First-principles data

Crystal & Symmetry & Case & Method & Result & lab value \\
\hline
Si5GeN8 & Pm & neutral N vacancy (site 2 of 8), 28-atom cell, from the pure elements & MACE-MPA-0+D3(BJ) (machine-learned potential) & ΔEf 4.8 eV & - \\
fluorite-type CoSi2(110) surface & No. 225 & film thickness 7.5 Å & PBEsol & work function 5.0 eV & CoSi2 (Fm-3m): work function 4.62 eV (polycrystal) \\
MgNSe3 & No. 148 & O-for-N substitution, x_O = 12.5% & vdW-DF-cx & density of states N(E) averaged over approximately EF ± 0.4 eV 0.183 states/eV per atom & - \\
WN & - & (10-10)-oriented film, film thickness ~8 Å & HSEsol & calculated band gap Eg 0.0 eV & - \\
θ-Al2O3(100) surface & No. 12 & film thickness 11.6 Å & r2SCAN & surface energy per unit area 0.8 J/m^2 & Al2O3 (phase not stated): mean surface energy 0.905 J/m² (polycrystal) \\
Zn4Se3Te & No. 156 & - & PBEsol & elastic tensor component C13 34.61 GPa; elastic tensor component C33 116.5 GPa; elastic tensor component C44 21.57 GPa; ν (Hill average) 0.308 & - \\
β-TaNO(001) surface & - & film thickness 10.3 Å & PBE & E_vac − E_VBM 6.9 eV & - \\
monoclinic NaOH & - & neutral Na monovacancy, 24 atoms per supercell, pure elements as reference & PBEsol & ΔEf 3.9 eV & - \\